Crystal	Symmetry	System	Theory	Remark	Result
CsLaTe2(11-20) surface	R-3m	7.0-Å-thick slab	r2SCAN	-	ionization potential 4.04 eV
NiAu5Cu6	Cmmm	neutral Au-site vacancy (V(Au)) (site 1 of 3), 36-atom supercell, referenced to the pure elements	MACE-MPA-0 (machine-learned potential)	-	formation energy 0.93 eV
CrIr(11-20) surface	P-6m2	4.0-Å-thick slab	PBEsol	-	magnetic moment 0.13 μB/atom
trigonal Na3InCl6(0001) surface	-	12.4-Å-thick slab	GW (G0W0 from PBE)	-	theoretical smallest direct gap 7.187 eV
LaPdNiSb2	P4/nmm	-	HSE06	-	density of states within about 0.4 eV of the Fermi level 0.329 states/eV per atom
KCaAs	P4/nmm	neutral K-site vacancy (V(K)), 24-atom host supercell	DD-r2SCANH	-	theoretical widest gap near the Fermi level 1.592 eV; theoretical gap between filled and empty levels 0.810 eV; net spin moment of the cell 1 μB; largest spin moment on one atom 0.304 μB
RuNi3Si8	Fmmm	As replacing Si (As(Si)), 1 of 16 replaced	optB88-vdW	doubtful: it includes the strain energy of another functional's geometry	substitution energy 0.75 eV
dizirconium silicide (Zr2Si)	P31m	Al replacing Si (Al(Si)) (site 1 of 2), 1 of 9 replaced	r2SCAN	-	density of states within about 0.4 eV of the Fermi level 0.807 states/eV per atom
NaSr2InBr6	R3	neutral Br vacancy (site 2 of 2), 30-atom cell	DD-RSH-CAM	-	theoretical widest gap near the Fermi level 2.665 eV; theoretical gap between filled and empty levels 2.209 eV; net spin moment of the cell 1 μB; largest spin moment on one atom 0.185 μB
Co2Pt2NiAl(010) surface	C2/m	5.5-Å-thick slab	vdW-DF-cx	-	magnetic moment 0.69 μB/atom
ferrous oxide (FeO)	Fm-3m	-	r2SCAN	-	magnetic moment 2.00 μB/atom
Pd4Ag5	I4/mmm	-	PBEsol	-	volume 15.6 Å³/atom
monoclinic hafnium molybdate	C2/c	S replacing O (S(O)) (3-fold site), 1 of 32 replaced	r2SCAN	-	theoretical widest gap near the Fermi level 2.059 eV; theoretical gap between filled and empty levels 2.059 eV
Li9NS3	Pm-3m	Pb replacing Li (Pb(Li)) (8-fold site), 1 of 36 replaced	HSE06	doubtful	net spin moment of the cell 0.500 μB; largest spin moment on one atom 0.109 μB
Zr4Ta2C5	C2/m	S replacing C (S(C)) (site 2 of 3), 1 of 15 replaced	HSE06	-	density of states within about 0.4 eV of the Fermi level 0.240 states/eV per atom
Sr8AsP5	I-4	neutral H interstitial, 28-atom cell, from the pure elements	PBEsol	-	formation energy -0.62 eV